Simulation summary

DFT (PBE) predicts that Pd_Pt in platinum dialuminide (PtAl₂) (I4/mmm, #139) (biaxial ε_∥ = +1% on (001), doping level 1/8) has a DOS near E_F (about ±0.4 eV) of 0.403 states/eV per atom.